Calculated properties

[transition-state theory on r2SCAN+rVV10 with PBEsol's prefactor] a single Ru adatom on Ru(0001) with Co in a quarter of its top layer (remark: not checked against measurements; the added element's arrangement is assumed): rate per path of hopping in the easiest direction (25 °C) = 1200 s⁻¹, rate per path of hopping in the easiest direction (100 °C) = 97000 s⁻¹, rate per path of hopping in the easiest direction (250 °C) = 1.4e+07 s⁻¹, rate per path of hopping in the easiest direction (400 °C) = 2.3e+08 s⁻¹